{"compound": "freestanding (101)-oriented tetragonal ZrO2 (P42/nmc) thin film with a thickness of 5 cation layers", "system": "top and bottom surfaces each with 6 H2O added per 45 Å², Miller indices of the 3.6 × 3.6 × 5.2 Å cell", "method": "one-shot HSE06 on r2SCAN+rVV10 orbitals and geometries", "remark": "not checked against measurements", "ΔE vs. bulk m-phase (P21/c) and free H2O at 0 K [meV per cation]": -69.5, "E(parent bulk) − E(monoclinic P21/c bulk) [meV per cation]": 96.6}